First-principles data

2H-WSe$_{2}$, N$_{Se}$-Nb$_{W}$ associate, 2H stacking, cell parameters taken from experiment, defect charge 0
functional: r²SCAN
remark: such values missed their lab check, which had only other elements
initial-state Se 3d core-level binding-energy shift relative to the perfect crystal, averaged over 2 atoms 4.2 Å from the defect center: -0.06 eV
initial-state chemical shift of the tungsten 4f binding energy for one atom 4.2 Å from the centre of the defect, referenced to the perfect lattice: -0.03 eV